Calculated properties

1. Sn3Te4 (space group R-3m), neutral Te-on-Sn antisite (site 2 of 2), 28-atom cell: r2SCAN+rVV10 mean outward shift of the defect site's first shell of neighbours 0.007 Å, largest shift of a host atom 0.066 Å
2. SnSi15 (space group P3m1), neutral V_Si (site 11 of 15), 64-atom supercell: DFT (r2SCAN) (remark: doubtful: the cells may differ in a second way, such as a distortion that only some of them made, so their differences needn't come from the stated change) mean outward shift of the defect site's first shell of neighbours 0.200 Å, largest shift of a host atom 0.857 Å
3. Hg4SSe2Te (space group I-42m), neutral Hg-on-Se antisite, 32-atom cell: DFT (r2SCAN) mean outward shift of the defect site's first shell of neighbours 0.144 Å, largest shift of a host atom 0.202 Å
4. Au7Pd5Ba (space group C2), neutral V_Au (next to 7 Au, 1 Ba and 6 Pd), 26-atom supercell: DFT (r2SCAN) mean outward shift of the defect site's first shell of neighbours -0.033 Å, largest shift of a host atom 0.218 Å
5. Nb2Zr3Ge3 (space group P63/mcm), neutral V_Ge, 32-atom supercell: DFT (r2SCAN) mean outward shift of the defect site's first shell of neighbours -0.045 Å, largest shift of a host atom 0.443 Å
6. Pd7Ir (space group Fm-3m), neutral Ir_Pd (next to 12 Pd), 32-atom supercell: DFT (r2SCAN) mean outward shift of the defect site's first shell of neighbours -0.021 Å, largest shift of a host atom 0.021 Å
7. Rb2OsF2Cl4 (space group C2/m), neutral F vacancy, 36-atom cell: DFT (r2SCAN) mean outward shift of the defect site's first shell of neighbours 0.181 Å, largest shift of a host atom 0.209 Å
8. Co2La5Ge (space group Fmmm), neutral V_Ge, 32-atom supercell: DFT (r2SCAN) mean outward shift of the defect site's first shell of neighbours 0.068 Å, largest shift of a host atom 0.196 Å
9. RbAlC2O6 (space group R-3), neutral Rb vacancy, 40-atom cell: DFT (r2SCAN) mean outward shift of the defect site's first shell of neighbours 0.008 Å, largest shift of a host atom 0.021 Å
10. In4Ga3P2As5 (space group R3m), neutral As-on-P antisite (site 1 of 2), 42-atom cell: DFT (r2SCAN) mean outward shift of the defect site's first shell of neighbours 0.063 Å, largest shift of a host atom 0.064 Å
11. Ga2Al2N3P (space group Cmm2), neutral P-on-N antisite (site 2 of 2), 32-atom cell: hybrid DFT (HSE06) mean outward shift of the defect site's first shell of neighbours 0.305 Å, largest shift of a host atom 0.313 Å
12. Ni5GeAs (space group P4/mmm), neutral V_Ni (10-fold site), 28-atom supercell: DFT (r2SCAN) mean outward shift of the defect site's first shell of neighbours -0.032 Å, largest shift of a host atom 0.086 Å